DFT results

formula & space group & system & functional & remark & result \\
\hline
Ba1 Ge1 O6 Te1 & P-6c2, No. 188 & - & DFT-r2SCAN & - & volume 15 Å³/atom \\
Cr2TaMoC4 & Pmm2 & +0.75% uniaxial strain along [010] & MS2 & - & density of states within about 0.2 eV of the Fermi level 0.480 states/eV per atom \\
NiAl7 & I4/mmm & - & optB86b-vdW & doubtful & density of states within about 0.2 eV of the Fermi level 0.327 states/eV per atom \\
Hf1 S1 Te1 & F-43m, No. 216 & - & DFT-HSE06 & - & Poisson's ratio (Hill average) 0.252; longitudinal speed of sound in a polycrystal 3.250 km/s; transverse speed of sound in a polycrystal 1.872 km/s; elastic Debye temperature 203.2 K \\
Al1 In5 P6 & Pm, No. 6 & +0.75% equibiaxial strain in (010) & DFT-HSE06 & - & theoretical smallest direct gap 1.630 eV; hole mass (harmonic mean over directions) 0.227 m_e; energy relative to the unstrained cell 1.176 meV/atom; mean in-plane stress, positive in tension 1.061 GPa \\
Pt3 Te2 & R32, No. 155 & +1.5% equibiaxial strain in (11-20) & mBEEF & - & theoretical band gap 0.0 eV \\
Mg1 Pd4 Zn4 & I4/mmm, No. 139 & - & DFT-r2SCAN & - & volume 15 Å³/atom \\
C13H16Ru & P-1, No. 2 & at a pressure of 2 GPa & r2SCAN+D3(BJ)-ATM & - & theoretical band gap 3.4 eV \\